Crystal, Method, Remark, Result
In0.3125Ga0.6875As0.9375Sb0.0625/In0.625Ga0.375As0.9375Sb0.0625 on InP(001), HSE06 with spin–orbit coupling, -, conduction band offset of In0.625Ga0.375As0.9375Sb0.0625 with respect to In0.3125Ga0.6875As0.9375Sb0.0625 -0.121 eV; valence band offset of In0.3125Ga0.6875As0.9375Sb0.0625 with respect to In0.625Ga0.375As0.9375Sb0.0625 0.002 eV; computed band gap Eg of In0.3125Ga0.6875As0.9375Sb0.0625 0.556 eV; computed band gap Eg of In0.625Ga0.375As0.9375Sb0.0625 0.437 eV
Lu3Si5/GaSb (110) Schottky contact, r²SCAN, -, γ_int -0.30 J/m^2
Pm-3m RuAl (100) grown on Fd-3m Si (100), r²SCAN+rVV10, -, shortest nearest-neighbour distance across the interface 2.31 Å; interfacial dipole -0.24 eV
Gd3Si5 on SiGe(110), r²SCAN, -, γ_int 0.72 J/m^2
Cmcm NiB (111) grown on F-43m ZnS (110), r²SCAN+rVV10, -, shortest nearest-neighbour distance across the interface 1.93 Å; interfacial dipole 0.47 eV
amorphous Hf0.6Si0.4O2 on GaN, r²SCAN, a learned potential made the glass, volumetric mass density of the gate dielectric 5.675 g/cm³; insulator ε∞ 3.046
Hf (10-10)/single-layer WS2 junction, r²SCAN+rVV10, the sheet didn't stay whole, unrelaxed work of separation W_sep 5.793 J/m^2; equilibrium interlayer distance deq 1.461 Å; contact work function 3.893 eV; vacuum level change (sheet-covered minus bare surface) 1.058 eV
Sc3CoC4 on O-terminated diamond(110), r²SCAN with HSE06 band edges, this method failed its lab check, φBn 3.36 eV; φBp 1.94 eV
R-3 CaSnO3 (0001) covered by P3_121 GaPO4 (0001), r²SCAN+rVV10 with HSE06 band edges, -, valence band offset of GaPO4 with respect to CaSnO3 -0.41 eV; conduction band offset of GaPO4 with respect to CaSnO3 1.50 eV
VRh3/GaSb (110) Schottky contact, r²SCAN, -, γ_int 0.46 J/m^2
Fm-3m Rh (100) grown on I-42m Cu2CdSnTe4 (001), r²SCAN+rVV10, this method failed a lab check: work of separation, W_sep 2.83 J/m^2
Pnma NiSi (111) grown on I4/mmm CsAuCl3 (112), r²SCAN+rVV10, -, shortest nearest-neighbour distance across the interface 2.13 Å; interfacial dipole -1.14 eV
I4/mmm NbPd3 (001)/F-43m GaP (100) interface, r²SCAN+rVV10 with HSE06 band edges, this method failed a lab check: a barrier's change between two metals on one substrate, φBn 1.57 eV; φBp 0.64 eV
P6_3/mmc Ho (0001) grown on R-3m RbNdO2 (0001), r²SCAN+rVV10, -, shortest nearest-neighbour distance across the interface 4.54 Å; interfacial dipole 1.54 eV
SnS on ZrSe2, HSE06 with r²SCAN's spin-orbit shift, "unreliable, as it has next to no gap", computed band gap Eg of ZrSe2 1.075 eV; computed band gap Eg of SnS 2.126 eV
WNi4 on H-terminated diamond(110), r²SCAN, -, γ_int 1.74 J/m^2
P6_3mc MgTe (10-10) covered by I4/mmm Ca4As2O (001), r²SCAN+rVV10 with HSE06 band edges, -, valence band offset of Ca4As2O with respect to MgTe 1.03 eV; conduction band offset of Ca4As2O with respect to MgTe -0.22 eV
crystalline Al3Mo on amorphous Al2O3 with 7 O/nm² between them, r²SCAN, a learned potential made the glass; this method failed its lab check, metal gate effective work function 3.480 eV
VIr3/6H-SiC (0001) Schottky contact, r²SCAN with HSE06 band edges, this method failed its lab check, φBn 1.70 eV; φBp 1.21 eV
amorphous Sm0.6Y0.4O1.5 on GaN, dielectric-dependent PBE0, a learned potential made the glass; 4f levels left out, computed Eg of the dielectric 5.155 eV
R-3 CrGeTe3 (0001) grown on P-3m1 AgScSe2 (10-10), r²SCAN+rVV10, -, W_sep 0.27 J/m^2; shortest nearest-neighbour distance across the interface 3.66 Å; interfacial dipole -0.12 eV
Pna21 CdP2(010) on I41/amd TbVO4(110), r²SCAN+rVV10 with HSE06 band edges, 4f levels left out, valence band offset of CdP2 with respect to TbVO4 3.70 eV; conduction band offset of CdP2 with respect to TbVO4 1.36 eV
amorphous Ti0.9Mg0.1O1.9/GaN insulator-semiconductor interface, dielectric-dependent PBE0, a learned potential made the glass, computed Eg of the dielectric 4.650 eV
Fm-3m HfN (100) grown on Pa-3 PtP2 (110), r²SCAN+rVV10, -, shortest nearest-neighbour distance across the interface 2.34 Å; interfacial dipole -3.05 eV